Simulation summary

| Formula | Symmetry | Method | Result |
|---|---|---|---|
| C10H18BaN2O18 | C2/m | r2SCAN+rVV10 | field gradient Vzz (Ba) 11.1 ×10²¹ V/m²; field gradient's asymmetry (Ba) 1; quadrupole coupling size (Ba) 63.2 MHz; highest NQR line (Ba) 36.5 MHz; field gradient Vzz (N) 2.75 ×10²¹ V/m²; field gradient's asymmetry (N) 0.00 |
| La1 Rh6 Sb3 Si1 | P-6m2 | r2SCAN | field gradient Vzz (La) -4.05 ×10²¹ V/m²; field gradient's asymmetry (La) 0.00; quadrupole coupling size (La) 20.2 MHz; highest NQR line (La) 4.33 MHz; field gradient Vzz (Si) -0.09 ×10²¹ V/m²; field gradient's asymmetry (Si) 0.00 |
| Sr2Pt4In3Ga intermetallic | P-4m2 | r2SCAN | field gradient Vzz (Sr) -0.44 ×10²¹ V/m²; field gradient's asymmetry (Sr) 0.19; quadrupole coupling size (Sr) 3.28 MHz; highest NQR line (Sr) 0.545 MHz; field gradient Vzz (Ga) 2.76 ×10²¹ V/m²; field gradient's asymmetry (Ga) 0.00 |
| Cs2Li3I5 | C2/m | r2SCAN+rVV10 | field gradient Vzz (Cs) -3.47 ×10²¹ V/m²; field gradient's asymmetry (Cs) 0.77; quadrupole coupling size (Cs) 0.288 MHz; highest NQR line (Cs) 0.058 MHz |
| La2GaN3 | C2/c | r2SCAN | field gradient Vzz (Ga) 2.47 ×10²¹ V/m²; field gradient's asymmetry (Ga) 0.57; quadrupole coupling size (Ga) 10.2 MHz; highest NQR line (Ga) 5.37 MHz |
| Ca1 Ge2 O6 Sr1 | C2/c | r2SCAN | field gradient Vzz (Sr) 8.48 ×10²¹ V/m²; field gradient's asymmetry (Sr) 0.77; quadrupole coupling size (Sr) 62.5 MHz; highest NQR line (Sr) 9.90 MHz; field gradient Vzz (Ca) -5.60 ×10²¹ V/m²; field gradient's asymmetry (Ca) 0.07 |
| RbY2CuTe4 | Cmcm | r2SCAN+rVV10 | field gradient Vzz (Rb) 1.26 ×10²¹ V/m²; field gradient's asymmetry (Rb) 0.19; quadrupole coupling size (Rb) 4.08 MHz; highest NQR line (Rb) 2.05 MHz; field gradient Vzz (Y) 0.39 ×10²¹ V/m²; field gradient's asymmetry (Y) 0.42 |
| Sm2MnTiO6 | P21/c | r2SCAN+U | field gradient Vzz (Mn) 0.88 ×10²¹ V/m²; field gradient's asymmetry (Mn) 0.91; quadrupole coupling size (Mn) 7.01 MHz; highest NQR line (Mn) 1.88 MHz; field gradient Vzz (Ti) 1.33 ×10²¹ V/m²; field gradient's asymmetry (Ti) 0.77 |